interstitial Cl in a-InGaZnO4 cooled at a rate of 3 K ps⁻¹, average over sites by r2SCAN (remark: a learned potential made the glass; not checked against measurements; a lower hop is often missed; one hop doesn't show how mobile it is) => lowest single-hop barrier (charge -1, Cl moves to another place) 1.18 eV